DFT results

r²SCAN-D4//ωB97X-D3(BJ) predicts that gaseous Mo(CO)(NO) (name: carbonyl(nitrosyl)molybdenum) (remark: not checked against measurements; the double hybrid and the other functionals disagree; not a one-electron transition, so may not be a spectrum's first strong band) has a vertical detachment energy of the anion of 1.26 eV.
B2GP-PLYP-D3(BJ)//ωB97X-D3(BJ) gives gaseous C2Cl4 (name: tetrachloroethylene) (remark: not checked against measurements) a vertical detachment energy of the anion of 2.84 eV.
B2GP-PLYP-D3(BJ)//ωB97X-D3(BJ) gives gaseous VCl3(NMe2) (name: trichloro(dimethylamido)vanadium) (remark: not checked against measurements) a vertical detachment energy of the anion of 3.84 eV.
CCSD(T)//ωB97X-D3(BJ) gives gaseous SeOCl (name: chlorooxoselenium) (remark: not checked against measurements; a ground state's spin is unsure) a vertical detachment energy of the anion of 4.32 eV.
B2GP-PLYP-D3(BJ)//ωB97X-D3(BJ) gives gaseous H2S2 (name: disulfane) (remark: not checked against measurements) a vertical detachment energy of the anion of 2.21 eV.
ωB97M-V//ωB97X-D3(BJ) gives gaseous RhCp(CO)(OH2) (name: aqua(carbonyl)(cyclopentadienyl)rhodium) (remark: not checked against measurements; spin-contaminated; lacks the spin-orbit correction) a vertical electron detachment energy of the weakly bound anionic fragment complex of 2.21 eV.
PBE0-D3(BJ)//ωB97X-D3(BJ) gives gaseous CF3C≡CH (name: 3,3,3-trifluoropropyne) (remark: not checked against measurements; the ion is at best metastable) a vertical detachment energy of the anion of 1.48 eV.
ωB97M-V//ωB97X-D3(BJ) predicts that gaseous ReO2H (name: hydridodioxorhenium) (remark: not checked against measurements) has a vertical detachment energy of the anion of 2.68 eV.
PBE0-D3(BJ)//ωB97X-D3(BJ) gives gaseous YCp (name: (cyclopentadienyl)yttrium) (remark: not checked against measurements) a vertical detachment energy of the anion of 0.58 eV.
PBE0-D3(BJ)//ωB97X-D3(BJ) predicts that gaseous Rh(NH2) (name: amidorhodium) (remark: not checked against measurements; not a one-electron transition, so may not be a spectrum's first strong band) has a vertical detachment energy of the anion of 0.86 eV.
ωB97M-V//ωB97X-D3(BJ) predicts that gaseous CHF2Br (name: bromodifluoromethane) (remark: not checked against measurements; spin-contaminated; not a one-electron transition, so may not be a spectrum's first strong band) has a vertical electron detachment energy of the weakly bound anionic fragment complex of 3.72 eV.
CCSD(T)//ωB97X-D3(BJ) gives gaseous CHFCl2 (name: dichlorofluoromethane) (remark: not checked against measurements; not a one-electron transition, so may not be a spectrum's first strong band) a vertical electron detachment energy of the weakly bound anionic fragment complex of 4.14 eV.
CCSD(T)//ωB97X-D3(BJ) gives gaseous RuH2Cl (name: chlorodihydridoruthenium) (remark: not checked against measurements) a vertical detachment energy of the anion of 2.48 eV.
PBE0-D3(BJ)//ωB97X-D3(BJ) predicts that gaseous PtOCl (name: chlorooxoplatinum) (remark: not checked against measurements) has a vertical detachment energy of the anion of 3.68 eV.
CCSD(T)//ωB97X-D3(BJ) gives gaseous WF(OH) (name: fluoro(hydroxo)tungsten) (remark: not checked against measurements) a vertical detachment energy of the anion of 1.26 eV.
CCSD(T)//ωB97X-D3(BJ) predicts that gaseous TaOF (name: fluorooxotantalum) (remark: not checked against measurements; lacks the spin-orbit correction) has a vertical detachment energy of the anion of 1.76 eV.
CCSD(T)//ωB97X-D3(BJ) predicts that gaseous RhOF2 (name: difluorooxorhodium) (remark: not checked against measurements; spin-contaminated) has a vertical detachment energy of the anion of 3.90 eV.
B2GP-PLYP-D3(BJ)//ωB97X-D3(BJ) predicts that gaseous Fe(CO)4(SMe2) (name: tetracarbonyl(dimethyl sulfide)iron) (remark: not checked against measurements; spin-contaminated) has a vertical electron detachment energy of the weakly bound anionic fragment complex of 2.66 eV.
PBE0-D3(BJ)//ωB97X-D3(BJ) predicts that gaseous NiCl (name: nickel monochloride) (remark: not checked against measurements; the double hybrid and the other functionals disagree; a ground state's spin is unsure; not a one-electron transition, so may not be a spectrum's first strong band) has a vertical detachment energy of the anion of 1.60 eV.
r²SCAN-D4//ωB97X-D3(BJ) gives gaseous RhI4 (name: rhodium tetraiodide) (remark: not checked against measurements; a ground state's spin is unsure; probably a little low, as the bonds to iodine come out too short) a vertical detachment energy of the anion of 3.74 eV.
B2GP-PLYP-D3(BJ)//ωB97X-D3(BJ) gives gaseous SiF4(thf) (name: tetrafluoro(tetrahydrofuran)silicon) (remark: not checked against measurements; the ion is at best metastable) a vertical electron detachment energy of the weakly bound anionic fragment complex of 2.62 eV.
B2GP-PLYP-D3(BJ)//ωB97X-D3(BJ) gives gaseous FeH (name: iron monohydride) (remark: not checked against measurements; spin-contaminated; an electronic state is unsure) a vertical detachment energy of the anion of 0.89 eV.
B2GP-PLYP-D3(BJ)//ωB97X-D3(BJ) predicts that gaseous GaH3(SMe2) (name: (dimethyl sulfide)trihydridogallium) (remark: not checked against measurements; the ion is at best metastable) has a vertical electron detachment energy of the weakly bound anionic fragment complex of 1.09 eV.
PBE0-D3(BJ)//ωB97X-D3(BJ) gives gaseous SiF3(OEt) (name: ethoxytrifluorosilane) (remark: not checked against measurements; the ion is at best metastable) a vertical detachment energy of the anion of 1.82 eV.
ωB97M-V//ωB97X-D3(BJ) gives gaseous Mo(CO)(CNMe) (name: carbonyl(methyl isocyanide)molybdenum) (remark: not checked against measurements) a vertical detachment energy of the anion of 1.31 eV.
ωB97M-V//ωB97X-D3(BJ) predicts that gaseous Sn(allyl)Cl3 (name: (allyl)trichlorotin) (remark: not checked against measurements; spin-contaminated; not a one-electron transition, so may not be a spectrum's first strong band) has a vertical electron detachment energy of the weakly bound anionic fragment complex of 4.57 eV.
r²SCAN-D4//ωB97X-D3(BJ) gives gaseous Ni(O)H (name: hydridooxonickel) (remark: not checked against measurements) a vertical detachment energy of the anion of 2.79 eV.
PBE0-D3(BJ)//ωB97X-D3(BJ) gives gaseous SiF3(NHMe) (name: trifluoro(methylamino)silane) (remark: not checked against measurements; the ion is at best metastable) a vertical detachment energy of the anion of 1.82 eV.
r²SCAN-D4//ωB97X-D3(BJ) gives gaseous tBu (name: tert-butyl radical) (remark: not checked against measurements; the ion is at best metastable) a vertical detachment energy of the anion of 0.24 eV.
ωB97M-V//ωB97X-D3(BJ) gives gaseous NF3 (name: nitrogen trifluoride) (remark: not checked against measurements; spin-contaminated) a vertical detachment energy of the anion (strongly elongated geometry) of 3.44 eV.
ωB97M-V//ωB97X-D3(BJ) predicts that gaseous IrO (name: iridium monoxide) (remark: not checked against measurements; includes a large, rough spin-orbit shift) has a vertical detachment energy of the anion of 1.90 eV.
r²SCAN-D4//ωB97X-D3(BJ) predicts that gaseous PtOF (name: fluorooxoplatinum) (remark: not checked against measurements) has a vertical detachment energy of the anion of 3.71 eV.